Computed values

- AgAl2Ni3Ti6 [I4mm]: r2SCAN+rVV10 (remark: doubtful: the cells may be in different spin or electronic states, so their differences needn't come from the stated change) energy of mixing from Ti3Ni2Al and Ti3Ag2Al in the P4/mmm structure 47.48 meV/atom
- Ag3Al2NiTi6 [I4mm]: GAM (remark: doubtful: it includes the strain energy of another functional's geometry) energy of mixing from Ti3Ni2Al and Ti3Ag2Al in the P4/mmm structure 37.59 meV/atom
- AgAlNiTi3 [I4/mmm]: GAM (remark: doubtful: it includes the strain energy of another functional's geometry) energy of mixing from Ti3Ni2Al and Ti3Ag2Al in the P4/mmm structure 77.62 meV/atom